Computed values

Calculations on ZrTiMn2Co2 (space group Imm2) with DFT-r2SCAN (remark: doubtful) yield a magnetic moment of 0.75 μB/atom.
Calculations on Cr3Rh13 (space group Amm2) with DFT-PBEsol yield a magnetic moment of 0.16 μB/atom.
With DFT-PBEsol, we obtain for Ce2CN2O2 (space group P-3m1) a magnetic moment of 0.29 μB/atom.
Calculations on LaRuMnSi2 (space group I-4m2) with DFT (LDA) yield a magnetic moment of 0.37 μB/atom.
Calculations on Zr4CrCN4 (space group Imm2) with N12 yield a magnetic moment of 0.20 μB/atom.
With DFT-PBEsol, we obtain for orthorhombic MnCoSi (space group Pnma) a magnetic moment of 1.08 μB/atom.
Calculations on CrIn (space group Fd-3m) with HISS yield a magnetic moment of 0.00 μB/atom.
With DFT-r2SCAN, we obtain for MoReS3Se (space group P3m1) a magnetic moment of 0.14 μB/atom.
With DFT-HSE06, we obtain for Gd3O2F4 (space group I4/mmm) a magnetic moment of 2.41 μB/atom.
Calculations on beta-manganese pyrovanadate ((001) plane strained biaxially by -2.4%) with DFT-PBEsol (remark: doubtful: it relaxed to a cell whose proportions differ from the given one's by over 8%) yield a magnetic moment of 0.91 μB/atom.
With DFT-r2SCAN, we obtain for Nb3MnFe2 (space group P4/mmm) a magnetic moment of 0.37 μB/atom.
With DFT-r2SCAN, we obtain for V2GaS4 (space group I4_1/amd) (+1% axial strain in the [110] direction) a magnetic moment of 0.00 μB/atom.
Calculations on CaCuF6 (space group R-3) with vdW-DF-C09 yield a magnetic moment of 0.12 μB/atom.
With DFT-r2SCAN, we obtain for Sc2MnAgC (space group P4/mmm) (+0.75% shear strain between [001] and [110]) a magnetic moment of 0.00 μB/atom.
Calculations on gadolinium(III) oxide (space group P6_3/mmc) with DFT-PBEsol yield a magnetic moment of 2.80 μB/atom.
Calculations on TaVSSe3 (space group P3m1) with TM yield a magnetic moment of 0.14 μB/atom.